First-principles data

DFT-PBE predicts that W4FeNiB4 in C2/m has a density of states within about 0.2 eV of the Fermi energy of 0.386 states/eV per atom.